We ran r2SCAN on zirconium-calcium-hafnium-copper metallic glass (41 at.% Zr, 27 at.% Ca, 23 at.% Hf and 9 at.% Cu) (remark: a learned potential made the glass) and found that its ρ is 5.985 g/cm³, its mean number of nearest neighbours is 11.883, its average bond length d_avg is 3.303 Å and its E_form is 0.209 eV/atom. When a-In₂₉.₃Ga₄Zn₃.₆Sn₃.₂O₅₉.₉ is calculated with r²SCAN+rVV10 (remark: a learned potential made the glass), the ρ is 6.709 g/cm³, the Young's modulus E is 111.094 GPa, the average coordination number of the cations is 5.506, the average bond length d_avg is 2.121 Å and the E_form is -1.793 eV/atom. We ran r²SCAN+rVV10 on amorphous germanium-tellurium-selenium-sulfur (24 at.% Ge, 27 at.% Te, 29 at.% Se and 20 at.% S) (remark: a learned potential made the glass) and found that its ρ is 4.269 g/cm³, its Young's modulus E is 17.330 GPa, its mean number of nearest neighbours is 2.500, its average bond length d_avg is 2.425 Å and its E_form is -0.131 eV/atom. When a-Si₂₃.₇Y₁₅.₁O₄₃.₄N₁₇.₇ is calculated with r²SCAN+rVV10 (remark: a learned potential made the glass), the ρ is 3.86 g/cm³. When a-Al₂₈Ca₈.₅Si₅.₉O₄₇.₈N₉.₈ is calculated with r²SCAN+rVV10 (remark: a learned potential made the glass), the ρ is 2.969 g/cm³, the Young's modulus E is 131.631 GPa, the average coordination number of the cations is 4.602, the average bond length d_avg is 1.956 Å and the E_form is -2.874 eV/atom. We ran r²SCAN+rVV10 on a-Hf₁₂.₂La₉.₅Sr₉.₅Al₈.₃O₆₀.₆ (remark: a learned potential made the glass) and found that its ρ is 6.179 g/cm³, its Young's modulus E is 82.935 GPa, its average coordination number of the cations is 5.904, its average bond length d_avg is 2.276 Å and its E_form is -3.533 eV/atom. We ran r²SCAN+rVV10 on amorphous Ga46Sn44Zn10 oxide (remark: a learned potential made the glass) and found that its ρ is 6.07 g/cm³. When zirconium-molybdenum metallic glass (51 at.% Zr and 49 at.% Mo) is calculated with r2SCAN (remark: a learned potential made the glass), the ρ is 7.948 g/cm³, the mean number of nearest neighbours is 12.723, the average bond length d_avg is 3.064 Å and the E_form is 0.158 eV/atom. When amorphous germanium-tellurium-selenium (20 at.% Ge, 32 at.% Te and 48 at.% Se) is calculated with r²SCAN+rVV10 (remark: a learned potential made the glass), the ρ is 4.72 g/cm³. When a-Al₁₉.₈Si₁₆.₈O₆₃.₄ is calculated with a learned potential, the ρ is 2.543 g/cm³, the number density is 75.770 atoms/nm³ and the average coordination number of the cations is 4.184. When amorphous indium-tellurium (14 at.% In and 86 at.% Te) is calculated with r²SCAN+rVV10 (remark: a learned potential made the glass), the ρ is 5.80 g/cm³. We ran r²SCAN+rVV10 on a-Zr₂₀.₃Si₁₃O₆₆.₇ (remark: a learned potential made the glass) and found that its ρ is 4.21 g/cm³. We ran r2SCAN on zirconium-gold-nickel-silicon metallic glass (65 at.% Zr, 13 at.% Au, 12 at.% Ni and 10 at.% Si) (remark: a learned potential made the glass) and found that its ρ is 7.901 g/cm³, its mean number of nearest neighbours is 12.103, its average bond length d_avg is 3.048 Å and its E_form is -0.363 eV/atom. We ran r²SCAN+rVV10 on a-As₅Te₄Se (remark: a learned potential made the glass) and found that its ρ is 5.24 g/cm³. We ran r²SCAN+rVV10 on a-Ge₁₈.₃Zr₉.₃Si₅.₇O₆₆.₇ (remark: a learned potential made the glass) and found that its ρ is 3.983 g/cm³, its Young's modulus E is 70.448 GPa, its average coordination number of the cations is 4.640, its average bond length d_avg is 1.862 Å and its E_form is -2.440 eV/atom. When a-Al₁₈.₇Si₉Zr₅.₂Hf₄.₅O₅₇N₅.₆ is calculated with r²SCAN+rVV10 (remark: a learned potential made the glass), the ρ is 4.14 g/cm³.